According to optPBE-vdW, cubic perovskite SrFeO3 [Pm-3m] has a DOS within ~0.2 eV of EF of 0.240 states/eV per atom, a near-EF spin polarization of -31.65 % and a largest local magnetic moment (spin contribution) of 2.798 μB. In the lab, SrFeO3 (Pm-3m) shows an ordered moment of 2.7 μB (cubic perovskite, for Fe, spiral order, near-stoichiometric oxygen).
At the PBEsol+SOC level, NpFe2Si2 [I4/mmm] (+4.5% biaxial strain in the (001) plane, other dimensions held) (remark: doubtful) shows a DOS within ~0.2 eV of EF of 1.845 states/eV per atom and a largest local magnetic moment (spin contribution) of 0.032 μB.
According to r²SCAN, TaIr2 [Cmmm, orthorhombic] (uniaxial strain ε = -1.5% along [100]) has a DOS within ~0.2 eV of EF of 0.444 states/eV per atom, a strain energy of 3.847 meV atom⁻¹ and an axial stress under uniaxial loading (tensile positive) of -5.102 GPa.
At the PBEsol level, Ag2TcF6 [P-3m1] (remark: doubtful: the average over energy may be far from the value at the Fermi level itself, and can even change the other way) shows a DOS within ~0.2 eV of EF of 1.589 states/eV per atom.
At the r²SCAN level, PdAuSb2 [P-3m1, trigonal] (at 2 GPa) shows a DOS within ~0.2 eV of EF of 0.389 states/eV per atom, a mean Fermi velocity ⟨vF⟩ of 8.048 10⁵ m/s, a G_VRH of 20.07 GPa, an E_Hill of 56.78 GPa, a C11 of 137.0 GPa and a C12 of 111.8 GPa.
According to vdW-DF-C09, LiVC2O6 [R-3, rhombohedral] has a DOS within ~0.2 eV of EF of 0.529 states/eV per atom, a near-EF spin polarization of 100 % and a largest local magnetic moment (spin contribution) of 1.836 μB.
At the r²SCAN level, AuPb4P2 [C2/m] shows a DOS within ~0.2 eV of EF of 0.318 states/eV per atom.
According to r²SCAN, Y2Ag [P-62m] (at 4 GPa) has a DOS within ~0.2 eV of EF of 0.607 states/eV per atom.
At the HSE06 level, Sr4AuAg3 [Pmm2, orthorhombic] shows a DOS within ~0.2 eV of EF of 0.450 states/eV per atom.
According to r²SCAN, Sc2NiAg [P4/mmm, tetragonal] has a DOS within ~0.2 eV of EF of 0.673 states/eV per atom and a mean Fermi velocity ⟨vF⟩ of 5.303 10⁵ m/s.
According to r²SCAN, Hf4Ru3Zn [P4/mmm, tetragonal] has a DOS within ~0.2 eV of EF of 0.224 states/eV per atom.
According to r²SCAN, CoCu2Al4 [Cmmm, orthorhombic] has a DOS within ~0.2 eV of EF of 0.273 states/eV per atom.
At the PBEsol level, InBN2 [P-3m1] shows a DOS within ~0.2 eV of EF of 0.234 states/eV per atom.
According to HSE06, LiZrPd2 [P63/mmc, hexagonal] has a DOS within ~0.2 eV of EF of 0.441 states/eV per atom, a G_VRH of 41.53 GPa, an E_Hill of 111.6 GPa, a C11 of 162.7 GPa, a C12 of 90.04 GPa and a C13 of 88.55 GPa.
At the r2SCAN+D4 level, LaLuAsBi [R3m] (+3% biaxial strain in the (0001) plane) shows a DOS within ~0.2 eV of EF of 0.106 states/eV per atom.
At the HSE06 level, cubic LaTiO3 (at 4 GPa) shows a DOS within ~0.2 eV of EF of 0.234 states/eV per atom.